Task: estimate the rev-vdW-DF2 result for the Cl-transfer step from adsorbed RhCl(PF3)2 to the Rh(211) surface, RhCl(PF3)2* → Rh(PF3)2* + Cl* (remark: it probably has a faster way to split).
Answer: Rh-Cl distance in the transition state (breaking bond) 3.02 Å, magnitude of the transition state's imaginary frequency (rigid slab) 55 cm-1, net Bader charge on the adsorbate in the transition state -0.48 e and zero-point correction to the forward barrier 0.00 eV